| Compound | Theory | Remark | Hopping diffusion barrier in the easiest direction [eV] |
|---|---|---|---|
| adsorbed Na monomer on the p(2×2) buckled-dimer phase of clean Si(100) | r2SCAN+rVV10 | this method missed its lab check on barriers; probably depends on the cell's size | 0.145 |